DFT results

Task: estimate the HSE06 result for CsRb3Cd4O2Se4 (P1).
Answer: ΔH_mix relative to Cs2Cd2OSe2 (C2/m) and Rb2Cd2OSe2 (C2/m) 2.036 meV per atom

Task: estimate the PBEsol+DMFT result for Re substituting for Fe in tetragonal FePt3 (P4/mmm) (1 of 8 replaced).
Answer: largest paramagnetic-state d-shell local moment at long times 2.929 μ_B and largest instantaneous d-shell moment m_inst 3.063 μ_B

Q: What does PET-OMat-S (machine-learned potential) give for the (100) monoclinic Hf2Ta3VC6 surface (C2/m) (4.7 Å slab)?
A: The γ_surf is 3.16 J/m^2.

Q: What does GAM give for tetragonal Mn3Co4Ga (I4/mmm)?
A: The magnetic moment is 1.87 μ_B/atom.

Task: estimate the EV93 result for the (010) monoclinic Lu2Zr2O7 surface (C2/m) (9.2 Å slab).
Answer: E_vac − E_VBM 5.52 eV

Task: estimate the HSE06 result for the (100) tetragonal Zr6MoRh surface (I4/mmm) (4.6 Å slab) (remark: doubtful: it includes the strain energy of another functional's geometry).
Answer: γ_surf 1.58 J/m^2

Task: estimate the PBEsol result for Ir substituting for Zr in scheelite-type zirconium silicate (1 of 8 replaced).
Answer: net spin magnetization integrated over the cell 1 μ_B and maximum local spin moment 0.511 μ_B

Q: What does HSE06+D3(BJ) give for P substituting for Se (site 6 of 6) in monoclinic WMo3Se6Te2 (Cm) (1 of 12 replaced)?
A: The calculated max. energy gap near EF is 0.380 eV and the calculated E_gap (HOMO-LUMO) is 0.000 eV.